First-principles data

* bare amorphous InGaZnO4 substrate, surface Zn atom (bonded to 3 O, and to O of the adsorbate; 1.6 Å below the adsorbate-free surface's top heavy atom) beside intact adsorbed W(CO)6, at a coverage of 0.86/nm²: PBEsol ΔSCF on r2SCAN+rVV10 geometries (remark: its lab check passed, but had no case like this; one small patch, and a learned potential made the glass; its calibration, in a metal, may not carry over; a bond of the surface opens) Zn 2p3/2 XPS binding energy referred to the vacuum level of the surface before adsorption and calibrated to a single measured peak 1027.31 eV
* bare wurtzite ZnO(10-10) surface, surface Zn atom (bonded to 3 O, and to Cl of the adsorbate; level with the adsorbate-free surface's top heavy atom; one of 2 alike) beside the adsorbed product of the step MoO2Cl2 → MoO2Cl* + Cl*, at a coverage of 0.75/nm²: PBEsol ΔSCF on r2SCAN+rVV10 geometries (remark: its lab check passed, but had no case like this; its calibration, in a metal, may not carry over; the product may have lower forms) Zn 2p3/2 XPS binding energy referred to the vacuum level of the surface before adsorption and calibrated to a single measured peak 1026.84 eV